Q: What does r2SCAN give for NdBi2O4Br [P4/mmm]?
A: The density of states within about 0.4 eV of the Fermi energy is 0.282 states/eV per atom, the spin polarisation near the Fermi level is 99.07 % and the largest local spin magnetic moment μ_spin is 2.674 μB.

Task: estimate the MACE-MPA-0 (machine-learned potential) result for MgCd2Zn3O6 [C2].
Answer: formation energy from the elements -1.61 eV/atom

Task: estimate the rev-vdW-DF2 result for antimony at the molybdenum position (SbMo) in TaMoS2Te2 [P-6m2] (1 in 4).
Answer: unit cell dimension a 3.494 Å, c lattice constant 13.02 Å, average of the 6 shortest interatomic distances from the doping site 2.662 Å and change in average atomic volume 5.842 %

Task: estimate the PBE result for ZrZnP [P31m].
Answer: unit cell dimension a 6.726 Å and c lattice constant 3.715 Å

Q: What does PBEsol give for cadmium at the gallium position (CdGa) in Cu2MnGaTe4 [I-4] (1 in 4)?
A: The unit cell dimension a is 5.963 Å, the c lattice constant is 11.97 Å, the average of the 4 shortest interatomic distances from the doping site is 2.780 Å and the change in average atomic volume is 0.697 %.

Task: estimate the GFN1-xTB (tight binding) result for the neutral vacancy (VPt) in platinum (Pt) (27-atom cell, from the pure elements).
Answer: defect formation enthalpy ΔHf -0.34 eV
In the lab, Pt (Fm-3m) shows a vacancy formation energy of 1.51 eV (monovacancy formation enthalpy).

Q: What does PBEsol give for nitrogen at the carbon position (NC) (next to 3 C and 1 Si) in SiC3 [R3m] (under -0.75% of biaxial strain in the (0001) plane ({111} on the underlying cubic axes), 1 in 21)?
A: The unit cell dimension a is 2.799 Å, the c lattice constant is 13.98 Å, the average of the 4 shortest interatomic distances from the doping site is 1.860 Å and the change in average atomic volume is -0.541 %.

Task: estimate the rSCAN result for the Mg3SSe2(11-20) surface [P3m1] (8.3 Å film).
Answer: EA 3.12 eV

Task: estimate the r2SCAN result for Pd2SeO [Fmmm] (remark: doubtful: it includes the strain energy of another functional's geometry).
Answer: mixing energy relative to PdO and PdSe in the P42/mmc structure 188.6 meV/atom

Task: estimate the PBE result for the (0001) surface of Rh2O3 [R-3c] (4.7 Å film).
Answer: mean nearest-neighbour distance 1.953 Å, distance between the top and bottom atomic planes of the slab 2.464 Å and closest atom–atom distance 1.932 Å

Task: estimate the PBE result for the (11-20) surface of GaAl4As4Sb [R3m] (8.3 Å film).
Answer: EA 4.13 eV

Task: estimate the LDA result for Y4As2Se3 [P-6m2].
Answer: formation energy from the elements -1.45 eV/atom